r2SCAN+rVV10 predicts that Ni2YSiGe (No. 129) (SL with (m, n) = (1, 1)) has a formation energy per atom of -0.82 eV atom⁻¹.